* La<sub>2</sub>N<sub>2</sub>Ni [I4/mmm, tetragonal], neutral Ni-on-N antisite defect (Ni<sub>N</sub>), relative to the pure elements, supercell of 25 atoms: r2SCAN+rVV10 E<sub>f</sub> 4.6 eV
* AuCrSe<sub>4</sub> [P2/m, monoclinic], neutral Au monovacancy (V<sub>Au</sub>), relative to the pure elements, supercell of 24 atoms: HSE06 hybrid DFT (remark: doubtful: it includes the strain energy of another functional's geometry) E<sub>f</sub> 1.8 eV
* TiPt2Ga [Pmmn], neutral Ti-on-Pt antisite, 32-atom cell, from the pure elements: optPBE-vdW (remark: doubtful: it includes the strain energy of another functional's geometry) E<sub>f</sub> 0.8 eV
* Cs<sub>2</sub>O<sub>13</sub>V<sub>5</sub> [I4mm, tetragonal], neutral interstitial Ne atom (Ne<sub>i</sub>), relative to the pure elements, supercell of 40 atoms: HSE06 hybrid DFT (remark: doubtful: it includes the strain energy of another functional's geometry) E<sub>f</sub> 0.1 eV